BaMg4Zn2 [Cmmm, no. 65]
functional: r²SCAN
unscreened plasma energy of free electrons: 5.58 eV
least unscreened plasma energy over polarisations: 5.00 eV
lowest plasmon: 10.35 eV
plasmonic quality −ε1/ε2 at 633 nm: 1.2
sunlight absorbed by an opaque piece: 25 %
daylight through a 10 nm film: 31 %

La3Zn11 [Immm, no. 71]
functional: r²SCAN
unscreened plasma energy of free electrons: 3.08 eV
least unscreened plasma energy over polarisations: 2.56 eV
lowest plasmon: 12.45 eV
plasmonic quality −ε1/ε2 at 633 nm: 0.26
sunlight absorbed by an opaque piece: 34 %
daylight through a 10 nm film: 18 %

YNi2Tl [Pmma]
functional: r²SCAN
unscreened plasma energy of free electrons: 4.04 eV
least unscreened plasma energy over polarisations: 3.78 eV
lowest plasmon: 11.66 eV
plasmonic quality −ε1/ε2 at 633 nm: 0.28
sunlight absorbed by an opaque piece: 38 %
daylight through a 10 nm film: 26 %

LaNiPdAl [R3m, no. 160]
functional: r²SCAN
unscreened plasma energy of free electrons: 4.94 eV
least unscreened plasma energy over polarisations: 3.68 eV
lowest plasmon: 11.96 eV
plasmonic quality −ε1/ε2 at 633 nm: 0.25
sunlight absorbed by an opaque piece: 38 %
daylight through a 10 nm film: 29 %

CaPd2Sn2 [C2/m, no. 12]
functional: r²SCAN
unscreened plasma energy of free electrons: 4.84 eV
least unscreened plasma energy over polarisations: 4.30 eV
lowest plasmon: 11.37 eV
plasmonic quality −ε1/ε2 at 633 nm: 0.38
sunlight absorbed by an opaque piece: 41 %
daylight through a 10 nm film: 35 %

NiRuAl2 [Fm-3m]
functional: r²SCAN
unscreened plasma energy of free electrons: 4.84 eV
lowest plasmon: 20.20 eV
plasmonic quality −ε1/ε2 at 633 nm: 0.02
sunlight absorbed by an opaque piece: 45 %
daylight through a 10 nm film: 31 %
mean interband ε2 from 800 to 2500 nm: 27

LaCuGeF [P4/nmm, no. 129]
functional: r²SCAN
unscreened plasma energy of free electrons: 3.44 eV
least unscreened plasma energy over polarisations: 0.53 eV
lowest plasmon: 1.31 eV
width of clear window above plasmon: 0.00 eV
sunlight absorbed by an opaque piece: 57 %
daylight through a 10 nm film: 26 %

Hf2CuZn [Amm2, no. 38]
functional: r²SCAN
unscreened plasma energy of free electrons: 4.14 eV
least unscreened plasma energy over polarisations: 3.12 eV
lowest plasmon: 15.42 eV
plasmonic quality −ε1/ε2 at 633 nm: 0.27
sunlight absorbed by an opaque piece: 43 %
daylight through a 10 nm film: 34 %

Cu3Au [P63/mmc, no. 194]
functional: r²SCAN
unscreened plasma energy of free electrons: 7.63 eV
least unscreened plasma energy over polarisations: 7.17 eV
plasmonic quality −ε1/ε2 at 633 nm: 0.90
sunlight absorbed by an opaque piece: 23 %
daylight through a 10 nm film: 32 %
width of hyperbolic range: 0.00 eV

MnFeIr6 [P4/mmm, no. 123]
functional: r²SCAN
unscreened plasma energy of free electrons: 5.41 eV
least unscreened plasma energy over polarisations: 4.99 eV
plasmonic quality −ε1/ε2 at 633 nm: 0.38
sunlight absorbed by an opaque piece: 26 %
daylight through a 10 nm film: 10 %
width of hyperbolic range: 0.00 eV

BaPt4Ga6 [P-6m2, no. 187]
functional: r²SCAN
unscreened plasma energy of free electrons: 4.92 eV
least unscreened plasma energy over polarisations: 3.66 eV
lowest plasmon: 13.96 eV
plasmonic quality −ε1/ε2 at 633 nm: 0.65
sunlight absorbed by an opaque piece: 32 %
daylight through a 10 nm film: 29 %

Ni8AlAs2 [Immm, no. 71]
functional: r²SCAN
unscreened plasma energy of free electrons: 3.55 eV
least unscreened plasma energy over polarisations: 2.84 eV
lowest plasmon: 18.99 eV
plasmonic quality −ε1/ε2 at 633 nm: 0.41
sunlight absorbed by an opaque piece: 38 %
daylight through a 10 nm film: 29 %

NiRu3P8 [P2/m]
functional: r²SCAN
unscreened plasma energy of free electrons: 2.50 eV
least unscreened plasma energy over polarisations: 1.45 eV
sunlight absorbed by an opaque piece: 58 %
daylight through a 10 nm film: 28 %
width of hyperbolic range: 0.00 eV
mean interband ε2 from 800 to 2500 nm: 8.0

YScGe [P-62m, no. 189]
functional: r²SCAN
unscreened plasma energy of free electrons: 1.82 eV
least unscreened plasma energy over polarisations: 1.34 eV
lowest plasmon: 14.80 eV
sunlight absorbed by an opaque piece: 55 %
daylight through a 10 nm film: 28 %
width of hyperbolic range: 0.00 eV

CaZn2Ga2 [I4/mmm, no. 139]
functional: r²SCAN
unscreened plasma energy of free electrons: 6.39 eV
least unscreened plasma energy over polarisations: 5.96 eV
lowest plasmon: 13.05 eV
sunlight absorbed by an opaque piece: 39 %
daylight through a 10 nm film: 24 %
width of hyperbolic range: 0.00 eV

Ca3CuAl3Ge2 [P-62m, no. 189]
functional: r²SCAN
unscreened plasma energy of free electrons: 2.74 eV
lowest plasmon: 14.05 eV
sunlight absorbed by an opaque piece: 44 %
daylight through a 10 nm film: 19 %
width of hyperbolic range: 0.00 eV
mean interband ε2 from 800 to 2500 nm: 26

Y3GaC3 [Pmma, no. 51]
functional: r²SCAN
unscreened plasma energy of free electrons: 3.35 eV
least unscreened plasma energy over polarisations: 2.29 eV
lowest plasmon: 12.12 eV
sunlight absorbed by an opaque piece: 55 %
daylight through a 10 nm film: 39 %
width of hyperbolic range: 0.00 eV

Sc2CrFe3 [P63/mmc, no. 194]
functional: r²SCAN
unscreened plasma energy of free electrons: 3.09 eV
lowest plasmon: 14.80 eV
sunlight absorbed by an opaque piece: 41 %
daylight through a 10 nm film: 23 %
width of hyperbolic range: 0.00 eV
mean interband ε2 from 800 to 2500 nm: 39

SrAg2In2 [C2/m, no. 12]
functional: r²SCAN
unscreened plasma energy of free electrons: 4.94 eV
least unscreened plasma energy over polarisations: 4.62 eV
lowest plasmon: 9.85 eV
plasmonic quality −ε1/ε2 at 633 nm: 1.0
sunlight absorbed by an opaque piece: 32 %
daylight through a 10 nm film: 33 %

ScPtGaSi [C2/m, no. 12]
functional: r²SCAN
unscreened plasma energy of free electrons: 3.69 eV
least unscreened plasma energy over polarisations: 3.46 eV
lowest plasmon: 17.01 eV
sunlight absorbed by an opaque piece: 47 %
daylight through a 10 nm film: 21 %
width of hyperbolic range: 0.00 eV

BaZn2F7 [Cmmm, no. 65]
functional: r²SCAN
unscreened plasma energy of free electrons: 1.61 eV
least unscreened plasma energy over polarisations: 0.48 eV
lowest plasmon: 1.61 eV
width of clear window above plasmon: 6.70 eV
sunlight absorbed by an opaque piece: 79 %
daylight through a 10 nm film: 94 %

Ba2Sn2Sb2P [C2/m, no. 12]
functional: r2SCAN+rVV10
unscreened plasma energy of free electrons: 2.17 eV
least unscreened plasma energy over polarisations: 1.51 eV
lowest plasmon: 11.44 eV
sunlight absorbed by an opaque piece: 57 %
daylight through a 10 nm film: 31 %
width of hyperbolic range: 0.00 eV

Y3Al2 [P4/mbm, no. 127]
functional: r²SCAN
unscreened plasma energy of free electrons: 2.35 eV
least unscreened plasma energy over polarisations: 2.16 eV
lowest plasmon: 12.86 eV
plasmonic quality −ε1/ε2 at 633 nm: 0.59
sunlight absorbed by an opaque piece: 44 %
daylight through a 10 nm film: 45 %

BaIr2Ga9 [P6/mmm, no. 191]
functional: r²SCAN
unscreened plasma energy of free electrons: 3.14 eV
least unscreened plasma energy over polarisations: 2.93 eV
lowest plasmon: 13.83 eV
sunlight absorbed by an opaque piece: 44 %
daylight through a 10 nm film: 13 %
width of hyperbolic range: 0.00 eV

C16H8Br4I3S12 [P-1, no. 2]
functional: r2SCAN+rVV10
unscreened plasma energy of free electrons: 0.74 eV
least unscreened plasma energy over polarisations: 0.05 eV
lowest plasmon: 0.48 eV
interband onset: 1.12 eV
width of clear window above plasmon: 0.64 eV
sunlight absorbed by an opaque piece: 82 %

Mg2TiIr2 [Cmmm, no. 65]
functional: r²SCAN
unscreened plasma energy of free electrons: 4.36 eV
least unscreened plasma energy over polarisations: 3.20 eV
lowest plasmon: 11.17 eV
sunlight absorbed by an opaque piece: 43 %
daylight through a 10 nm film: 17 %
width of hyperbolic range: 0.00 eV

PdAgSb4 [P21/c, no. 14]
functional: r²SCAN
unscreened plasma energy of free electrons: 4.10 eV
least unscreened plasma energy over polarisations: 4.01 eV
lowest plasmon: 15.33 eV
plasmonic quality −ε1/ε2 at 633 nm: 0.20
sunlight absorbed by an opaque piece: 35 %
daylight through a 10 nm film: 15 %

SrMgAu2In [I-4m2, no. 119]
functional: r²SCAN
unscreened plasma energy of free electrons: 5.55 eV
least unscreened plasma energy over polarisations: 5.09 eV
lowest plasmon: 8.21 eV
plasmonic quality −ε1/ε2 at 633 nm: 1.8
sunlight absorbed by an opaque piece: 28 %
daylight through a 10 nm film: 44 %

Sc6Rh2Au [Immm, no. 71]
functional: r²SCAN
unscreened plasma energy of free electrons: 1.54 eV
least unscreened plasma energy over polarisations: 1.24 eV
lowest plasmon: 11.70 eV
plasmonic quality −ε1/ε2 at 633 nm: 0.13
sunlight absorbed by an opaque piece: 43 %
daylight through a 10 nm film: 27 %

Ru5Ir3 [Pmm2, no. 25]
functional: r²SCAN
unscreened plasma energy of free electrons: 7.45 eV
least unscreened plasma energy over polarisations: 6.91 eV
sunlight absorbed by an opaque piece: 28 %
daylight through a 10 nm film: 7 %
width of hyperbolic range: 0.00 eV
mean interband ε2 from 800 to 2500 nm: 54

Ti2NbRu [P4/mmm, no. 123]
functional: r²SCAN
unscreened plasma energy of free electrons: 5.08 eV
least unscreened plasma energy over polarisations: 3.62 eV
lowest plasmon: 10.46 eV
sunlight absorbed by an opaque piece: 39 %
daylight through a 10 nm film: 15 %
width of hyperbolic range: 0.00 eV

ZrPtAuIn [F-43m, no. 216]
functional: r²SCAN
unscreened plasma energy of free electrons: 5.26 eV
lowest plasmon: 12.74 eV
plasmonic quality −ε1/ε2 at 633 nm: 0.07
sunlight absorbed by an opaque piece: 43 %
daylight through a 10 nm film: 29 %
mean interband ε2 from 800 to 2500 nm: 29